* tetragonal La2FeCoSi2 [P-4m2, tetragonal]: PBE enthalpy of formation -0.64 eV atom⁻¹
* Sr2SnTiO6 [P4/mmm]: optB88-vdW (remark: doubtful: it includes the strain energy of another functional's geometry) enthalpy of formation -3.00 eV atom⁻¹
* orthorhombic NaLaZr2O6 [Pmma, orthorhombic], Pmma atomic arrangement with 33% mixed pairs: MACE-MPA-0 (machine-learned potential) enthalpy of formation -3.32 eV atom⁻¹
* BaSrHf2O6 [Fm-3m]: SevenNet-0 (machine-learned potential) enthalpy of formation -3.41 eV atom⁻¹